First-principles data

Within HSE06 on r2SCAN geometries, silicon-doped cubic BN (space group F-43m), 1.56% N-site substitution, 1.3×10²¹ cm⁻³ (non-SOC calculation, ordered array of charge-neutral dopants, undoped r2SCAN cell parameters, dopant point group 3m) (remark: not checked against measurements; another form is close in energy, and other methods may prefer it) is found to have a theoretical average energy of the spin-majority Si p gap state, referenced to the valence-band maximum of 1.69 eV, a theoretical bottom of the Si p in-gap level in the majority-spin channel, referenced to the valence band maximum of 1.53 eV, a theoretical E_top of the majority-spin Si p gap level − E_VBM of 1.83 eV, a fractional occupation of the in-gap Si p level in the majority spin channel of 100 % and a share on Si of the majority-spin Si p level in the gap of 26 %.